The F–Ti complex (FO–TiHf) in HfO$_4$Si (I4$_1$/amd) (charge 0, spin 1/2, about Cs symmetry, nucleus: Hf with 8 O at 2.11 to 2.27 Å, 3.57 Å from the atom with the most spin) was studied in HSE06 (remark: hardly checked against measurements for such a metal; the isotropic part lacks core polarization), where its principal ¹⁷⁷Hf hyperfine value (smallest in size) equals 8.42 MHz, its principal ¹⁷⁷Hf hyperfine value (middle in size) equals 8.56 MHz and its principal ¹⁷⁷Hf hyperfine value (largest in size) equals 9.81 MHz.

gaseous WF5(NHtBu) (name: (tert-butylamido)pentafluorotungsten) was studied in G0W0@ωB97X-D3(BJ)//ωB97X-D3(BJ) (remark: not checked against measurements), where its binding energy of occupied level 13 (counted from the highest, with levels of like energy grouped) equals 15.9 eV, its binding energy of occupied level 14 (counted from the highest, with levels of like energy grouped) equals 16.0 eV, its binding energy of occupied level 15 (counted from the highest, with levels of like energy grouped) equals 16.2 eV, its binding energy of occupied level 16 (counted from the highest, with levels of like energy grouped) equals 16.3 eV, its binding energy of occupied level 17 (counted from the highest, with levels of like energy grouped) equals 17.0 eV and its binding energy of occupied level 18 (counted from the highest, with levels of like energy grouped) equals 17.5 eV.

a 4-atom Co cluster on bare rutile TiO2(110) (lowest form found, unreacted with the surface) was studied in rev-vdW-DF2 (remark: the same calculation in r2SCAN+rVV10 missed its lab check; includes a change of depth between the clusters; another search's cluster is lower in this method; depends on the slab's thickness), where its energy to split into adsorbed clusters of 2 and 2 atoms equals 0.79 eV.

An O atom (bonded to 2 In and 1 Zn; 3.30 Å from the defect) at interstitial H (charge -1; as H on metal; nearest metals In at 1.8 Å, In at 1.9 Å, In at 3.1 Å, In at 3.3 Å and Ga at 3.4 Å) in amorphous multicomponent oxide with In, Ga and Zn cations in a mole ratio of 3:1:1 was studied in LAK on r²SCAN geometries (remark: such values missed their lab check; a learned potential made the glass; usually not the lowest form at this charge), where its quadrupole coupling C_Q of ¹⁷O equals 3.09 MHz.

Within binary-encounter-Bethe (BEB) theory on G0W0 levels//ωB97X-D3(BJ), gaseous Te(SMe)2 (name: bis(methanethiolato)tellurium) (remark: this method missed its lab check) is found to have a peak total electron-impact ionization cross section of 20.4 Å².

a regular Ge-Si bond near the interface of SiO$_2$ on Ge(001) (0.2 Å from interface 2 in a-SiO$_2$, coordinated by 2 Ge, 1 O and 1 Si) was studied in HISS (remark: one site in one model; one charge is only metastable; a lower state of another sort isn't counted; includes a wider rearrangement of the stack; the defect moves or rebonds away from this site; the same calculation in HSE06 missed its lab check), where its transition level above valence band of Ge (+1/0) equals -0.11 eV.

Within r²SCAN, an O atom (bonded to 2 In and 1 Ga; 3.70 Å from the defect) at an O vacancy holding one H (charge +1; as H on metal; the missing O was bonded to 1 In, 1 Ga and 1 Zn; nearest metals Ga at 1.7 Å, In at 2.3 Å, Zn at 2.4 Å, In at 3.3 Å and Zn at 3.3 Å) in amorphous multicomponent oxide with In, Ga and Zn cations in a mole ratio of 2:1:2 (remark: not checked against measurements; a learned potential made the glass; without the cell's charged background, about 0.2 eV higher per unit of positive charge; with the core hole its sign may differ) is found to have an initial-state O 1s binding-energy shift (relative to its element's mean in the defect-free film) of -0.32 eV and an initial-state O 1s binding-energy shift (relative to the same atom without the defect) of -0.08 eV.

H$_3$PO$_4$-induced Hf–O bond scission in Hf(OH)$_3$-OSi(OH)$_3$ (a cluster representing hafnium silicate) in water (extra explicit waters: 3, etchant: 1 M, path: new group binds to the metal first) was studied in LC-ωPBE-D3(BJ)/SMD//B3LYP-D4 (remark: this method missed its lab check; the metal has fewer neighbors than in many solids, so may react far more easily than its film; the metal may hold too few waters; ωB97M-V's barriers on metals are below measured ones; forms with a further bridge, which can be much lower, were left out), where its log10 of the Eyring rate per bond in s⁻¹ (25 °C, 1 mol/L of etchant) equals 2.8.

an H interstitial near the interface of fully strained In$_{0.5}$Ga$_{0.5}$As on InP(001) (7.0 Å into the InP from interface 1, bonded to 1 P at charge +1, bonded to 1 In at charge -1, Fermi level at the VBM of In0.5Ga0.5As, against H2 molecules) was studied in HISS (remark: one site in one model; not checked against measurements), where its formation energy (charge 0) equals 1.80 eV.

Within ωB97M-V//r²SCAN+rVV10, Ta(NMe2)5 adsorbed on fluorinated β-Ga2O3(010), with 2.9 terminal F and 8.7 bridging F per nm² (molecular adsorbate, areal density 0.73 nm⁻²) (remark: not checked against measurements; partly dissociated, with a bond stretched by over 18%; the surface is metastable, as it has a lower form; a bond of the surface opens) is found to have an adsorption energy (negative if bound) of -3.00 eV.

Within HSE06, monoclinic (P21/c) Hf0.25Zr0.75O2 with Ca on 6.25% of the cation sites and compensating vacancies on 3.12% of the O sites (stress-free, one quasi-random Zr23Hf7Ca2O62 cell) (remark: not checked against measurements) is found to have a mean optical permittivity of 4.33.

Within HSE06, F interstitial in an amorphous In-Ga mixed oxide (In:Ga = 3:1 by moles of metal) (site average) (remark: a learned potential made the glass; not checked against measurements; a lower hop is often missed; one hop doesn't show how mobile it is) is found to have a lowest single-hop barrier (charge -1, F moves to another place) of 0.93 eV.

Within PBEsol, P GB diffusion in fcc Cu (along the Σ3(111)[1$\bar{1}$0] STGB) (remark: the same calculation in r2SCAN missed its lab check) is found to have a migration barrier of the pair of substitutional P and a vacancy on Cu sites (along [1-10]) of 0.60 eV, a migration barrier of the pair of substitutional P and a vacancy on Cu sites (along [11-2]) of 0.60 eV, a migration barrier of the P interstitial or interstitialcy (along [1-10]) of 0.33 eV and a migration barrier of the P interstitial or interstitialcy (along [11-2]) of 0.33 eV.

Within LDA, In-doped wurtzite GaN with In on 16.7% of cation sites ((0001)-oriented film at -1% biaxial strain, single Ga$_{40}$In$_8$N$_{48}$ special quasirandom structure, lowest unconstrained polarization-switching path found for 48 formula units) (remark: not checked against measurements) is found to have a switching barrier of 123.8 meV per formula unit.

Within LDA, polar orthorhombic (Pca21) Hf0.5Zr0.5O2 with Ba on 3.12% of the cation sites and compensating vacancies on 1.56% of the O sites ((001) film at 0% biaxial strain, one quasi-random Zr16Hf15BaO63 cell, uniform polarization reversal through the tetragonal structure) (remark: not checked against measurements; the tetragonal structure is no minimum here, so the path may pass by others) is found to have a switching barrier of 64.1 meV per formula unit, an energy of the reversed state relative to the start, with the dopants left in place of 46.8 meV per formula unit and a spontaneous polarization (half the charge switched along c) of 49.5 μC/cm².

aqueous-phase scission of the silicon–nitrogen bond in SiF$_3$-NHCH$_3$ (a molecular model for SiCN) by the F⁻ ion (1 M etchant, 3 more waters treated explicitly, associative channel) was studied in ωB97M-V/C-PCM//B3LYP-D4 (remark: this method missed its lab check; no saddle was found, so a constrained structure stands in for it), where its Gibbs energy of the first transition state relative to the separated reactants (Si-F forms, 25 °C) equals 30.9 kJ/mol.